Calculated properties

When Pb5SSe2Te2 (space group #160) is calculated with PBEsol, the energy relative to the R-3m order with 29% unlike pairs is 0.000 meV/atom.